Computed values

According to DFT-PBEsol, Na2ZnSiSe4 (I-4) has a lowest optical phonon at the zone centre (negative if imaginary) of 46.56 cm⁻¹.
According to DFT-r2SCAN, BeCd3S2Se2 (R3m) (on the lattice of BeZn3S2Se2) has a theoretical band gap of 1.96 eV.